At the HSE level, Cs₂RbTl₃I₆ [C2/m, No. 12] (under biaxial strain of -2.4% in the (001) plane) shows a longest Cs bond length in the first coordination shell of 3.821 Å and a relative change in the (001) interplanar spacing of 2.925 %.

According to r²SCAN, Ti₃SnN [Cmcm, No. 63] has a density of states within about 0.2 eV of the Fermi energy of 0.591 states/eV per atom, a Hill-averaged shear modulus GH of 69.24 GPa, a Hill-averaged Young's modulus of 179.6 GPa, a νH of 0.297, a longitudinal wave velocity of the polycrystalline aggregate of 6.250 km/s and an aggregate shear-wave velocity VS of 3.359 km/s.

According to rev-vdW-DF2, TiNBr [R-3m] has a single-crystal elastic constant C33 of 50.64 GPa, a single-crystal elastic constant C44 of 7.54 GPa and a νH of 0.312.

According to r²SCAN, ordered Hf₀.₇₅Zr₀.₂₅O₂ [Amm2, No. 38] (under biaxial strain of +1% in the (001) plane) has an atomic volume of 11 A^3/atom.

According to GGA-PBEsol, FeNi₃Ag [Cmcm, No. 63] (remark: without LO-TO splitting) has a highest-frequency Γ mode without LO–TO splitting of 272 1/cm.

According to vdW-DF-cx, Fe₂PtCo₂NiGa₂ [P-4m2, No. 115] (remark: doubtful: it includes the strain energy of another functional's geometry) has a formation energy of -0.2 eV atom⁻¹.

According to r²SCAN, Ni2PdCuSn4 [P-3m1] has a formation energy of -0.2 eV atom⁻¹.

At the GGA-PBEsol level, Pt₇Ni [I4/mmm, No. 139] (remark: not the ground state) shows a density of 20.33 g/cc, a ⟨dNN⟩ of 2.736 Å, a unit-cell parameter a of 5.472 Å, a length of lattice vector c of 7.768 Å and a ⟨d⟩ from the Ni site to its 12 NNs of 2.740 Å.

At the LDA level, C6H5N3OS [P21] (at 6 GPa) (remark: doubtful) shows a CBM effective mass of 5.83 m0.

According to PET-OMat-S (machine-learned potential), MnFe₄Al₃ [P4/mmm, No. 123] (remark: without LO-TO splitting) has a highest-frequency Γ mode without LO–TO splitting of 355 1/cm.

According to r²SCAN, Au6In5Bi [R32] (+4.5% uniaxial strain along [1-100], other dimensions held) has a density of states within about 0.4 eV of the Fermi energy of 0.371 states/eV per atom, a strain energy of 13.77 meV/atom and a uniaxial stress σ (positive in tension) of 4.167 GPa.

At the PET-OMat-S (machine-learned potential) level, Co₃Ag₄Cu [P2/m, No. 10] (under biaxial strain of +1.5% in the (001) plane) shows a strain energy of 3.687 meV/atom and an average of the two in-plane principal stresses (tension taken as positive) of 2.580 GPa.